Computed values

Crystal  Space group  System  Theory  Remark  Result  experiment
CaMnRhP2  I-4m2  -  PBEsol  doubtful: it relaxed to a cell whose proportions differ from the given one's by over 8%  volume 14.9 Å^3/atom  -
PbCl2  P2_1/m  -  B1WC  -  calculated VBM–CBM gap 4.35 eV  PbCl2 (orthorhombic, Pnma): band gap 4.86 eV (5 K, from n=1 and n=2 excitons, assumed hydrogenic, exciton series)
TaNiGe2  P4/mmm  -  HSE06  -  calculated VBM–CBM gap 0.00 eV  -
ZrTa3Si4Te4  I4mm  +2.4% biaxial strain in the (001) plane  rVV10  -  volume 22.8 Å^3/atom  -